1. AgCu2GaS4 (Pmn2_1): r2SCAN minimum Cu–S interatomic distance 2.26 Å, minimum Ga–S interatomic distance 2.28 Å, minimum Ag–S interatomic distance 2.47 Å
2. Cs2KInI4 (P2/m): r²SCAN+rVV10 minimum In–I interatomic distance 3.52 Å, minimum K–I interatomic distance 3.52 Å, minimum Cs–I interatomic distance 3.80 Å
3. Ti6Mn5Pt (Immm): r2SCAN minimum Ti–Mn interatomic distance 2.53 Å, minimum Ti–Pt interatomic distance 2.67 Å
4. LiCa3FeO6 (R-3c): r²SCAN+U minimum Fe–O interatomic distance 1.86 Å, minimum Li–O interatomic distance 2.16 Å, minimum Ca–O interatomic distance 2.35 Å
5. Ru5AlSi4 (P4/mmm): r2SCAN minimum Ru–Si interatomic distance 2.46 Å, minimum Ru–Al interatomic distance 2.59 Å
6. BaHfP2 (R-3m): r2SCAN minimum Hf–P interatomic distance 2.69 Å, minimum Ba–P interatomic distance 3.18 Å
7. Mg2AuGa (P2_1/m): r2SCAN minimum Au–Ga interatomic distance 2.66 Å, minimum Mg–Au interatomic distance 2.74 Å
8. AgBiCdF6 (P-6): r2SCAN minimum Ag–F interatomic distance 2.34 Å, minimum Cd–F interatomic distance 2.36 Å, minimum Bi–F interatomic distance 2.38 Å
9. barium indium tantalate (Ba2InTaO6) (Fm-3m): r2SCAN minimum Ta–O interatomic distance 1.99 Å, minimum In–O interatomic distance 2.16 Å, minimum Ba–O interatomic distance 2.94 Å
10. Na3Li3Cr2F12 (Ia-3d): r²SCAN+U minimum Li–F interatomic distance 1.84 Å, minimum Cr–F interatomic distance 1.92 Å, minimum Na–F interatomic distance 2.37 Å
11. Y2RuPd (P4/mmm): r2SCAN minimum Y–Pd interatomic distance 2.98 Å, minimum Y–Ru interatomic distance 2.98 Å
12. C4H12N2S2Zn (C2/c): r²SCAN+rVV10 minimum N–H interatomic distance 1.02 Å, minimum H–C interatomic distance 1.09 Å, minimum C–S interatomic distance 1.84 Å, minimum N–Zn interatomic distance 2.05 Å
13. LaAu2Bi (Fm-3m): r²SCAN+rVV10 minimum Au–Bi interatomic distance 3.16 Å, minimum La–Au interatomic distance 3.16 Å
14. Zr10GaSb6 (P-31m): r2SCAN minimum Zr–Ga interatomic distance 2.70 Å, minimum Zr–Sb interatomic distance 2.92 Å, shortest Zr–Zr bond length 2.93 Å
15. V2Pt3Zn (P4/mmm): r2SCAN minimum V–Pt interatomic distance 2.69 Å, minimum Pt–Zn interatomic distance 2.70 Å
16. GeIrTe4 (C2/m): r²SCAN+rVV10 minimum Ir–Te interatomic distance 2.65 Å, minimum Ge–Te interatomic distance 2.77 Å
17. LaYRhGa (Amm2): r2SCAN minimum La–Rh interatomic distance 2.56 Å, minimum Rh–Ga interatomic distance 2.65 Å, minimum Y–Ga interatomic distance 2.95 Å
18. Hf4ZnP (I422): r2SCAN minimum Zn–P interatomic distance 2.63 Å, minimum Hf–Zn interatomic distance 2.78 Å
19. Zr2TaRu3 (Cmmm): r2SCAN minimum Ta–Ru interatomic distance 2.72 Å, minimum Zr–Ru interatomic distance 2.77 Å
20. ErFe6Ge6 (P6/mmm): r2SCAN minimum Fe–Ge interatomic distance 2.51 Å, shortest Ge–Ge bond length 2.52 Å, minimum Er–Ge interatomic distance 2.81 Å
21. KAgPu2S4 (Cmcm): r2SCAN minimum Ag–S interatomic distance 2.51 Å, minimum Pu–S interatomic distance 2.80 Å, minimum K–S interatomic distance 3.14 Å
22. NbCuGaAl (Pmmm): r2SCAN minimum Cu–Al interatomic distance 2.72 Å, minimum Nb–Ga interatomic distance 2.72 Å
23. Li2SrSnSe4 (I-42m): r²SCAN+rVV10 minimum Sn–Se interatomic distance 2.52 Å, minimum Li–Se interatomic distance 2.59 Å, minimum Sr–Se interatomic distance 3.23 Å
24. VTeSe (P-1): r²SCAN+rVV10 minimum V–Se interatomic distance 2.42 Å, minimum V–Te interatomic distance 2.67 Å
25. ScAgSn (P6_3mc): r2SCAN minimum Ag–Sn interatomic distance 2.74 Å, minimum Sc–Ag interatomic distance 2.93 Å
26. SrMnSbF (P4/nmm): r2SCAN minimum Sr–F interatomic distance 2.52 Å, minimum Mn–Sb interatomic distance 2.74 Å
27. Y2Ni3 (Immm): r2SCAN shortest Ni–Ni bond length 2.44 Å, minimum Y–Ni interatomic distance 2.80 Å
28. C14H12N2O (P-1): r²SCAN+rVV10 minimum C–H interatomic distance 1.08 Å, minimum C–N interatomic distance 1.29 Å, minimum C–O interatomic distance 1.36 Å, shortest C–C bond length 1.37 Å
29. Ni2Cu2Zn7 (Imm2): r2SCAN minimum Cu–Zn interatomic distance 2.43 Å, minimum Ni–Zn interatomic distance 2.45 Å
30. Ru2Rh4Pd (R-3m): r2SCAN minimum Ru–Rh interatomic distance 2.63 Å, shortest Pd–Pd bond length 2.69 Å
31. NbNi2Se3 (P21/m): r²SCAN+rVV10 minimum Ni–Se interatomic distance 2.34 Å, minimum Nb–Se interatomic distance 2.50 Å
32. C28H34N8O4Se2 (P-1): r²SCAN+rVV10 minimum H–N interatomic distance 1.03 Å, minimum C–H interatomic distance 1.08 Å, minimum C–O interatomic distance 1.23 Å, minimum C–N interatomic distance 1.29 Å, minimum C–Se interatomic distance 1.91 Å